crystal & space group & system & functional & remark & result \\
\hline
diamond (carbon) & - & (111)-oriented surface, H-capped slab of thickness 6.2 Å & HSE06@PBE & - & electron affinity 0.74 eV \\
In & Im-3m & (001) surface, 5.7 Å film & DFT (PBE) & - & avg. NN distance r_NN 3.283 Å; distance between the top and bottom atomic planes of the slab 3.752 Å; minimum nearest-neighbour distance 3.283 Å \\
NbSiC₂ & R3m & - & DFT (PBEsol) & - & formation energy 0.13 eV atom⁻¹ \\
aluminium antimonide (AlSb) & - & film with its surfaces parallel to the (112̄0) planes, thickness ≈ 11 Å, As substituted for the outermost Sb & HSE06 hybrid DFT & - & theoretical VBM–CBM gap 1.85 eV \\
TiMo2ReS8 & Pmm2 & - & optB88-vdW & - & theoretical VBM–CBM gap 0.00 eV \\
zinc-blende gallium monoarsenide & F4̄3m & Se_As, 1/16 substitution & DFT (PBEsol) & - & unit cell dimension a 5.714 Å; average nearest-neighbor distance at the 4-coordinate dopant site 2.567 Å; volumetric strain based on volume per atom 1.278 % \\
ordered SnPtSe₂.₅S₁.₅ & - & two-dimensional (2D) nanosheet & DFT (PBE) & doubtful: the reference from which the result counts may be unsound & ionization energy 5.33 eV \\
InAlBAs₃ & P3m1 & (112̄0)-oriented surface, 5.9 Å thin film & DFT (PBE) & - & specific surface energy 0.25 J/m2 \\
AuIn₂Sn₂ & Fmm2 & (010)-oriented surface, 4.9 Å thin film & DFT (PBEsol) & - & avg. NN distance r_NN 2.966 Å; distance between the top and bottom atomic planes of the slab 2.639 Å; minimum nearest-neighbour distance 2.851 Å \\
Ga₂AlSb₃ & P3m1 & Zn_Al, 1/4 substitution & DFT-LDA & - & theoretical widest DOS gap near the Fermi level E_F 0.287 eV; theoretical HOMO-LUMO energy gap ΔE_HL 0.000 eV \\
W₂MoSi₆ & Fmmm & (010)-oriented surface, 15.7 Å thin film & DFT (PBE) & - & avg. NN distance r_NN 2.578 Å; distance between the top and bottom atomic planes of the slab 14.26 Å; minimum nearest-neighbour distance 2.527 Å \\
ordered SnS₁.₇₅Se₀.₂₅ & Cm & two-dimensional (2D) nanosheet, 2-layer & r²SCAN+rVV10 & doubtful & electron affinity 5.34 eV \\